the reaction Rh(acac)(cod)* + O* → Rh(acac)* + cyclo[CH(O)CH2CH2CHCHCH2CH2CH]* on Rh(211) precovered with 7.9 O per nm², 1.78 nm² cell, acac: acetylacetonate, cod: 1,5-cyclooctadiene; harmonic transition-state theory on r2SCAN+rVV10//rev-vdW-DF2 (remark: the same calculation in rev-vdW-DF2 missed its lab check on clean surfaces' barriers; the surface itself rearranges; the layer rearranges into a higher form than its reference, and a lower one may exist; the barrier may be too high, as the path starts above the reactants' lowest state; the barrier may be too low, as DFT didn't follow the whole path; a lower path may have been missed; DFT didn't follow the whole path; the slab's lower magnetic state isn't used; may be too fast, as any rise to the separated fragments isn't counted); log10 of the forward rate constant in s⁻¹ at 200 °C, per site at unit coverages -19.2; log10 of the forward rate constant in s⁻¹ at 300 °C, per site at unit coverages -13.5; log10 of the forward rate constant in s⁻¹ at 400 °C, per site at unit coverages -9.5
MoO<sub>2</sub>Br<sub>2</sub>* dissociation to MoO<sub>2</sub>Br* + Br* on CO/Mo(110) with 10.7 CO species/nm², lateral cell area: 1.12 nm²; harmonic transition-state theory on rev-vdW-DF2 (remark: this method missed its lab check on clean surfaces' barriers; it may split as it lands; the saddle has no imaginary mode on a rigid slab; may be too fast, as any rise to the separated fragments isn't counted); log₁₀ of the forward rate constant k<sub>f</sub> (s⁻¹) at 200 °C 7.1; log₁₀ of the forward rate constant k<sub>f</sub> (s⁻¹) at 300 °C 7.9; log₁₀ of the forward rate constant k<sub>f</sub> (s⁻¹) at 400 °C 8.5
reaction Ir(EtCp)(cod)* → Ir(EtCp)* + cod* on Ir(100), cod: 1,5-cyclooctadiene; harmonic transition-state theory on rev-vdW-DF2 (remark: this method missed its lab check on barriers; only an estimate, as no saddle converged); log₁₀ of the forward rate constant k<sub>f</sub> (s⁻¹) at 200 °C -19.5; log₁₀ of the forward rate constant k<sub>f</sub> (s⁻¹) at 300 °C -13.6; log₁₀ of the forward rate constant k<sub>f</sub> (s⁻¹) at 400 °C -9.4; log10 of the reverse rate coefficient in s⁻¹ per surface site at 300 °C, for unit coverages of the reacting species -44.2; log10 of the reaction probability per gas-surface collision at 300 °C -16.0